[PBE0-D3(BJ)] gas-phase reaction CrCp(CO)2(NO) → Cr(CO)2(NO) + Cp: closest Cr···C distance to the leaving ligand in the undissociated reactant = 2.174 Å, maximum Cr-C distance to the leaving ligand in the reactant = 2.214 Å, cumulative Wiberg-Mayer bond order of the leaving ligand to the remaining fragment = 1.16, Σq_Bader over the atoms of the leaving ligand, reactant state = -0.31 e, electronic dissociation energy to frozen fragments = 574 kJ mol⁻¹